Zr5Te6 [P-3m1] was studied in optB86b-vdW, where its density of states within about 0.4 eV of the Fermi energy equals 0.619 states/eV per atom.
1T-ZrTe2 [P-3m1] was studied in r²SCAN+D3(BJ), where its density of states within about 0.4 eV of the Fermi energy equals 0.249 states/eV per atom.
TiAgAl5 [Cm] was studied in GGA-PBEsol, where its density of states within about 0.4 eV of the Fermi energy equals 0.484 states/eV per atom.
Within HSE, neutral interstitial H in BaCaZnIn [F-43m] (32-atom cell) is found to have a density of states within about 0.4 eV of the Fermi energy of 0.568 states/eV per atom.
BaNi3Zn2 [P6/mmm] was studied in GGA-PBEsol, where its density of states within about 0.4 eV of the Fermi energy equals 0.509 states/eV per atom.
A Sb-for-Zr substitution (next to 6 S) in Zr3S3Se2Te [P3m1] (1 in 12) was studied in DFT-LDA, where its density of states within about 0.4 eV of the Fermi energy equals 0.172 states/eV per atom.
Co substituting for Rh (next to 8 Al and 6 Rh) in Rh4CuAl3 [Pmmm] (1 in 16) was studied in GGA-PBEsol, where its density of states within about 0.4 eV of the Fermi energy equals 0.424 states/eV per atom.
Within DFT-LDA, NbSnS2Se2 [P-3m1] is found to have a density of states within about 0.4 eV of the Fermi energy of 0.323 states/eV per atom.
A Pt-for-Ni substitution in TiCoNiCu [F-43m] (1 in 8) was studied in HSE, where its density of states within about 0.4 eV of the Fermi energy equals 0.342 states/eV per atom.
Within optB88-vdW, an In-for-Y substitution in AlB2-type YB2 (1 in 8) is found to have a density of states within about 0.4 eV of the Fermi energy of 0.309 states/eV per atom.
Sr3Ti2AlO9 [P-3m1] was studied in GGA-PBEsol, where its density of states within about 0.4 eV of the Fermi energy equals 0.377 states/eV per atom.
Ca5LaAg4Ga2 [P4/mmm] (middle pair) was studied in HISS, where its density of states within about 0.4 eV of the Fermi energy equals 0.550 states/eV per atom.
Within GGA-PBEsol, a neutral Co-on-W antisite in WMoRh2Co4 [Amm2] (32-atom cell) is found to have a density of states within about 0.4 eV of the Fermi energy of 0.922 states/eV per atom, a spin polarization near the Fermi level of -4.02 %, a net spin magnetic moment per cell of 12.13 μB and a maximum local spin moment of 1.958 μB.
Within OFR2, a Pb-for-As substitution in Cu3AsS4 [P-43m] (1 in 4) is found to have a density of states within about 0.4 eV of the Fermi energy of 0.427 states/eV per atom.
Within rev-vdW-DF2, YRh2PdGa4 [R-3m] is found to have a density of states within about 0.4 eV of the Fermi energy of 0.429 states/eV per atom.
Within GGA-PBEsol, Si substituting for Ag in Ti2Ag [I4/mmm] (1 in 9) is found to have a density of states within about 0.4 eV of the Fermi energy of 0.886 states/eV per atom.